Computed values

Q: What does DFT-r2SCAN give for InBr2Cl (space group P1) (remark: doubtful: it includes the strain energy of another functional's geometry)?
A: The formation energy is -1.23 eV per atom.